Q: What does LAK give for Al4As3Sb (No. 215)?
A: The CBM effective mass is 0.21 m0.

Task: estimate the DFT-r2SCAN result for a 2D form of S3SeSn4 (No. 6) (1 layer).
Answer: CBM effective mass 0.20 m0

Task: estimate the DFT-PBEsol result for a substitutional F impurity at the O site (F_O) (next to 2 Hf and 1 Ti) in HfO4Ti (No. 18) (12.5% F).
Answer: lattice parameter a 4.712 Å, unit cell dimension b 5.163 Å, c 5.678 Å, average bond length at the dopant site (3 nearest neighbors) 2.190 Å and lattice volume change on a per-atom basis 2.669 %

In experiments on HfO4Si (I41/amd), a = 6.58, c = 5.98 Å (hafnon, zircon type, X-ray diffraction).
Task: estimate the DFT-r2SCAN result for HfO4Si (No. 141).
Answer: average nearest-neighbor distance ⟨dNN⟩ 1.705 Å, lattice parameter a 6.582 Å, c 5.972 Å and average distance from Hf to its 8 nearest neighbors 2.191 Å

Task: estimate the DFT-PBE result for a (010) film of CdHgZnTe3 (about 9 Å thick ({100} on the underlying tetragonal axes), with Se for the outermost Te).
Answer: conduction band minimum below the vacuum level 4.55 eV

Q: What does PBEsol+D3(BJ) give for Al2AsSb (R3m) (remark: doubtful: it includes the strain energy of another functional's geometry)?
A: The E_form is -0.16 eV per atom.

Q: What does DFT-PBEsol give for a neutral Se-on-Bi antisite defect (Se_Bi) in Bi2O2Se (No. 139) (25-atom cell) (remark: doubtful)?
A: The total spin magnetic moment of the cell is 0.403 Bohr magnetons and the maximum spin magnetic moment on a single atom is 0.128 Bohr magnetons.

Task: estimate the rev-vdW-DF2 result for As4TlY3Zn (No. 215).
Answer: CBM effective mass 0.68 m0

Q: What does DFT-PBEsol give for a neutral Cu vacancy defect (Vac_Cu) in CrCuS2 (No. 160) (28-atom cell)?
A: The theoretical electronic gap between occupied and empty levels is 0.000 eV.

Q: What does DFT-PBEsol give for a (001) slab of Mg2O3Zn (No. 139) (19.0 Å film)?
A: The average nearest-neighbor distance ⟨dNN⟩ is 2.102 Å, the film thickness (nucleus to nucleus) is 17.00 Å and the minimum nearest-neighbour distance is 2.073 Å.

Q: What does DFT-r2SCAN give for a neutral interstitial O atom (O_i) in Hf2N6NbZr3 (No. 10) (24-atom cell, from the pure elements)?
A: The defect formation enthalpy ΔHf is -0.70 eV.

Q: What does DFT-PBEsol give for a substitutional Pt impurity at the Ni site (Pt_Ni) (site 4 of 7) in Co2Fe3Ni7 (No. 25) (7.14% Pt)?
A: The lattice parameter a is 3.505 Å, the unit cell dimension b is 3.518 Å, the c is 10.52 Å, the average bond length at the dopant site (12 nearest neighbors) is 2.526 Å and the lattice volume change on a per-atom basis is 2.118 %.

Q: What does DFT-PBE give for a substitutional Ge impurity at the As site (Ge_As) in AsNbPTa (No. 44) (1 in 9)?
A: The N(E) within ~0.4 eV of EF is 0.265 states/eV per atom.

Q: What does DFT-PBE give for a (100) slab of InLi2O4Sc (No. 119) (8.5 Å film)?
A: The conduction band minimum below the vacuum level is 2.64 eV.

Task: estimate the DFT-PBE result for a (001) slab of AsCoLi (No. 129) (12.1 Å film).
Answer: N(E) within ~0.2 eV of EF 0.735 states/eV per atom

Task: estimate the DFT-r2SCAN result for a (10-10) slab of CHfN2Zr2 (No. 164) (8.4 Å film).
Answer: WF 3.63 eV